With r2SCAN, we obtain for C3Hf4S in P63/mmc, No. 194 an electric field gradient Vzz at S of 3.53 ×10²¹ V/m², a S-site field-gradient asymmetry parameter of 0.00, an unsigned quadrupole coupling constant (QCC) of S of 5.93 MHz and a highest S NQR frequency of 2.96 MHz.
Calculations on UO2(IO3)2 (uranyl(VI) iodate) in P21/c, No. 14 with r2SCAN yield an electric field gradient Vzz at U of 88.8 ×10²¹ V/m², a U-site field-gradient asymmetry parameter of 0.12, an electric field gradient Vzz at I of -59.9 ×10²¹ V/m², an I-site field-gradient asymmetry parameter of 0.34, an unsigned quadrupole coupling constant (QCC) of I of 996 MHz and a highest I NQR frequency of 292 MHz.
With r2SCAN, we obtain for CCdFO3Rb in P-6m2, No. 187 an electric field gradient Vzz at F of 9.82 ×10²¹ V/m² and a F-site field-gradient asymmetry parameter of 0.00.
With r2SCAN+U+rVV10, we obtain for Rb2MoCl6 in R-3m an electric field gradient Vzz at Rb of 0.58 ×10²¹ V/m², a Rb-site field-gradient asymmetry parameter of 0.00, an unsigned quadrupole coupling constant (QCC) of Rb of 1.88 MHz, a highest Rb NQR frequency of 0.942 MHz, an electric field gradient Vzz at Mo of 15.8 ×10²¹ V/m² and a Mo-site field-gradient asymmetry parameter of 0.00.